Calculated properties

Ti3Ni2Cu (P-3m1) was studied in r²SCAN, where its mean density of states in a window of roughly ±0.2 eV centred on E_F equals 1.178 states/eV per atom.
Within r²SCAN, Pd2Al (P63/mmc) (on the lattice of Pd2Pb) is found to have a mean density of states in a window of roughly ±0.2 eV centred on E_F of 0.377 states/eV per atom, a C11 of 17.00 GPa, a C12 of 87.14 GPa, a C13 of 21.97 GPa, a C33 of 93.55 GPa and a C44 of 6.74 GPa.